Calculated properties

Zn2GeO4 (R-3); DFT (r2SCAN); E_f: -1.7 eV per atom
Sr2Ru2O7 (Fd-3m); DFT (r2SCAN); E_f: -1.9 eV per atom
Cu2P7 (copper phosphide) (C2/m); DFT (r2SCAN); E_f: -0.2 eV per atom
LiFeAs (lithium iron arsenide) (P4/nmm); DFT (r2SCAN); E_f: -0.5 eV per atom
Ba3Fe2O5Te (P4/mmm); DFT (r2SCAN); E_f: -2.3 eV per atom
Li2CuAs (lithium copper arsenide) (P6_3/mmc); DFT (r2SCAN); E_f: -0.6 eV per atom
ordered Rb0.5Li0.5Cl (Cmcm); r2SCAN+rVV10; E_f: -2.2 eV per atom
Cs2Al2Sb2O7 (P-3m1); DFT (r2SCAN); E_f: -2.3 eV per atom
K2Zn(H2P2O7)2·2H2O (P-1); DFT (r2SCAN); E_f: -1.9 eV per atom
EuMnSbF (P4/nmm); DFT (r2SCAN); E_f: -2.0 eV per atom
Mg2HgZn2Se5 (magnesium mercury zinc selenide) (I-4m2); r2SCAN+rVV10; E_f: -0.9 eV per atom
Ba2SrSi6O12N2 (P-3); DFT (r2SCAN); E_f: -2.9 eV per atom
PdSiSe3 (C2/m); r2SCAN+rVV10; E_f: -0.5 eV per atom
Sr2Mn2O5 (Pbam); r2SCAN+U; E_f: -2.6 eV per atom
RuSbO4 (I41md); DFT (r2SCAN); E_f: -1.4 eV per atom
La2Co2O3Se2 (I4/mmm); DFT (r2SCAN); E_f: -2.2 eV per atom